Computed values

tetragonal SnTaTi2 [P4/mmm] / WC / density of states within about 0.2 eV of the Fermi level 0.729 states/eV per atom / mean Fermi velocity 3.473 10⁵ m/s
tetragonal NiMn3 (100) surface [I4/mmm], 7.0-Å-thick slab / r²SCAN / density of states within about 0.2 eV of the Fermi level 0.932 states/eV per atom / spin polarisation near the Fermi level -6.20 % / largest spin moment on one atom 3.740 μB
orthorhombic CrHf2N3 (001) surface [Immm], 9.2-Å-thick slab / WC / density of states within about 0.2 eV of the Fermi level 0.439 states/eV per atom / spin polarisation near the Fermi level -14.01 % / largest spin moment on one atom 2.366 μB
orthorhombic Ni3V [Pmmn] / DFT-LDA / density of states within about 0.2 eV of the Fermi level 0.842 states/eV per atom
monoclinic Cu4Y3Si2 (110) surface [C2/m], 7.6-Å-thick slab / HSE / density of states within about 0.2 eV of the Fermi level 0.421 states/eV per atom
tetragonal Zn4PdPt5 [P4/mmm] / GGA-PBEsol / density of states within about 0.2 eV of the Fermi level 0.428 states/eV per atom / shear modulus (Hill average) 74.39 GPa / Young's modulus (Hill average) 199.7 GPa / elastic constant C11 349.0 GPa / elastic constant C12 114.8 GPa / elastic constant C13 181.2 GPa
PtSeTe [P21/m], (010) surface, 3.9 Å film / GGA-PBEsol (remark: doubtful) / density of states within about 0.2 eV of the Fermi level 0.495 states/eV per atom
AlCu2Mn Heusler alloy (110) surface [Fm-3m], 8.3-Å-thick slab / TM / density of states within about 0.2 eV of the Fermi level 0.479 states/eV per atom / largest spin moment on one atom 3.867 μB
cubic PtCaSi (001) surface [P213], 6.3-Å-thick slab / r²SCAN / density of states within about 0.2 eV of the Fermi level 0.527 states/eV per atom
monoclinic IrK2Br6 [C2/m] / GGA-PBEsol / density of states within about 0.2 eV of the Fermi level 0.764 states/eV per atom / spin polarisation near the Fermi level -34.07 % / largest spin moment on one atom 0.421 μB
tetragonal PdLiH [P4/mmm] / r²SCAN-L / density of states within about 0.2 eV of the Fermi level 0.144 states/eV per atom
monoclinic PdV5 [C2/m] / HISS / density of states within about 0.2 eV of the Fermi level 0.549 states/eV per atom
trigonal AlAuNiZr (10-10) surface [P-3m1], 14.7-Å-thick slab / r²SCAN / density of states within about 0.2 eV of the Fermi level 0.588 states/eV per atom
ordered W0.5Mo0.5Pt2, slab model of the (110) surface, slab thickness of about 8 Å / r²SCAN / density of states within about 0.2 eV of the Fermi level 0.826 states/eV per atom
orthorhombic Cu2GeTe3 (010) surface [Imm2], 18.8-Å-thick slab / DFT-LDA / density of states within about 0.2 eV of the Fermi level 0.208 states/eV per atom
La4GeSb, slab model of the (001) surface, approximately 9 Å thick, indexed in the ordered unit cell, with P on the outermost Sb sites / HSE (remark: doubtful) / density of states within about 0.2 eV of the Fermi level 1.167 states/eV per atom
HfTi5In6 [Immm], (001) surface, 19.0 Å film / r²SCAN / density of states within about 0.2 eV of the Fermi level 0.862 states/eV per atom
monoclinic MoNbGe4 [C2/m] / SCAN+rVV10 / density of states within about 0.2 eV of the Fermi level 0.298 states/eV per atom
PdYBC, slab model of the (100) surface, approximately 9 Å thick, indexed in the ordered unit cell, with Cu on the outermost Pd sites / GGA-PBEsol / density of states within about 0.2 eV of the Fermi level 0.306 states/eV per atom
monoclinic BiIn4 (010) surface [C2/m], 4.7-Å-thick slab / rMS-RPBEl / density of states within about 0.2 eV of the Fermi level 0.368 states/eV per atom
1T-PdSe2, two-dimensional structure, number of layers: 3 / DFT-LDA / density of states within about 0.2 eV of the Fermi level 0.436 states/eV per atom
cubic AlAg (001) surface [Fd-3m], 10.0-Å-thick slab / GGA-PBEsol (remark: doubtful) / density of states within about 0.2 eV of the Fermi level 0.390 states/eV per atom
CaCuSn [P-62m], (10-10) surface, 6.4 Å film / optB88-vdW / density of states within about 0.2 eV of the Fermi level 0.629 states/eV per atom
tetragonal Ni4La2P3 (100) surface [I-4m2], 3.9-Å-thick slab / r²SCAN / density of states within about 0.2 eV of the Fermi level 0.959 states/eV per atom